Simulation summary

crystal; space group; theory; remark; elastic Debye temperature θD [K]
GaB₃Sb₂P₂; Cmm2, #35; PBEsol; doubtful: the k-mesh, or the interpolation on it, may be too coarse; 488.8